Calculated properties

When the gas-phase reaction RhH(CO)4 → RhH(CO)3 + CO is calculated with r2SCAN-D4//PBE0-D3(BJ) (remark: not checked against measurements), the reaction enthalpy at 298 K is 99.5 kJ/mol.
When N on O's site next to Sn on Ga's site in InGaZnO4 (space group P2/m) (Ga and Zn ordered in rows, charge +1, spin 1/2, on the O site with 2 Ga and 2 Zn at a mean 2.03 Å, about C1 symmetry, nucleus: In with 6 O at 2.13 to 2.25 Å, 3.31 Å from the atom with the most spin) is calculated with r2SCAN on HSE06 geometries (remark: the isotropic part lacks core polarization), the isotropic ¹¹⁵In hyperfine coupling a is -18.4 MHz and the axial ¹¹⁵In hyperfine coupling b (A∥ = a + 2b) is -0.33 MHz.
We ran r2SCAN-D4//ωB97X-D3(BJ) on the gas-phase dissociative ionization e⁻ + RhCp(PMe3) → Rh(PMe3)⁺ + Cp + 2 e⁻ (remark: not checked against measurements; a ground state's spin is unsure) and found that its thermochemical threshold energy at 0 K is 9.14 eV.
When the reaction Si-H* + Si3H8 → Si-SiH3* + SiH3(SiH3) on 2×1-reconstructed Si(100) with both atoms of each dimer terminated by one H apiece (in-plane cell area 1.18 nm²) is calculated with r2SCAN+rVV10, the Si-Si distance at the transition state (a bond that the reaction forms) is 2.46 Å, the Si-H distance at the transition state (a bond that the reaction forms) is 1.84 Å, the Si-H distance at the transition state (a bond that the reaction breaks) is 1.87 Å, the Si-Si distance at the transition state (a bond that the reaction breaks) is 2.47 Å, the lower bound on the transition state's imaginary frequency is 674 cm-1 and the zero-point correction to the transition-state energy (relative to the separated reactants) is -0.03 eV.